* Ga5PAs4 (R3m): optB88-vdW electron effective mass m* 0.04 m_e